Simulation summary

Within transition-state theory on HSE06-D3(BJ)//r2SCAN+rVV10, bis(cyclopentadienyl)ruthenium adsorbed on a-Si3N4 with 4.3 NH2/nm² and 4.3 NH/nm² (1.16 nm² slab cell, gas phase at 10 Pa) (remark: not checked against measurements; one patch of a glass that a learned potential made; the slab has a lower form) is found to have a log10 of the fractional coverage of physisorbed or chemisorbed intact molecules in equilibrium with the gas at 250 °C, not counting reactions of -4.9.
Bis(ethylcyclopentadienyl)ruthenium adsorbed on a full inhibitor layer of CF3COOH (bound by CF3COOH → C2O2F3* + ½ H2; 6.3 per nm²), less one molecule per cell, on clean (0001) facet of Ru (1.57 nm² slab cell, gas phase at 10 Pa) was studied in transition-state theory on optB88-vdW//r2SCAN+rVV10 (remark: not checked against measurements; the inhibitors move aside, over an unknown barrier; with estimated vibrations), where its log10 of the fractional coverage of physisorbed or chemisorbed intact molecules in equilibrium with the gas at 250 °C, not counting reactions equals -3.6.